formula  symmetry  method  remark  energy relative to the Fd-3m order [meV/atom]
ordered Sc$_{0.5}$Ga$_{0.5}$N  R$\bar{3}$m, No. 166  DFT-LDA  doubtful: it includes the strain energy of another functional's geometry  -6.630